Calculated properties

With PET-MAD-S 1.6 (machine-learned potential), we obtain for K2Sn4SeS7 (P1) a compression modulus of 18 GPa.

Calculations on TiRu3Al2 (P-3m1) with PET-OMat-S (machine-learned potential) yield a compression modulus of 199 GPa.

Calculations on ordered Ta0.75Nb0.25Co3 (Im-3m) with MACE-MPA-0 (machine-learned potential) yield a compression modulus of 240 GPa.

Calculations on Ag5Sn (C2/m) with PET-OMat-S (machine-learned potential) yield a compression modulus of 80 GPa.

With SevenNet-l3i5 (machine-learned potential), we obtain for Ge3PO4F3 (P1) a compression modulus of 10 GPa.

With EAM (force field), we obtain for Co3Pt3Cu (R3m) a compression modulus of 194 GPa.

Calculations on Mg2AgPd3Zn2 (Fmmm) with PET-OMat-S (machine-learned potential) yield a compression modulus of 104 GPa.

With EAM (force field), we obtain for W2Cu5Pt7Ni2 (I-42m) (remark: doubtful: it relaxed to a cell whose proportions differ from the given one's by over 8%) a compression modulus of 197 GPa.

Calculations on Ag2HgSiS4 (Pmn21) with PET-OMat-S (machine-learned potential) yield a compression modulus of 53 GPa.

With DFT-PBEsol, we obtain for IrNiGe2 (Pmc21) a compression modulus of 173 GPa.

With PET-OMAD-S (machine-learned potential), we obtain for Ba2Zn2SiSn (P-6m2) a compression modulus of 41 GPa.

With DFT-HSE06, we obtain for V8Al4CN3 (P-3m1) a compression modulus of 199 GPa.